Computed values

- Mn3WO6 (space group R-3): PBEsol+DMFT at 600 K, paramagnetic largest instantaneous local moment along one axis by DMFT 4.85 μB, paramagnet's largest lasting local moment along one axis by DMFT 4.8 μB, gap of the paramagnet by DMFT 2.9 eV
- layered perovskite K2La2Ti3O10: r²SCAN bulk modulus 117 GPa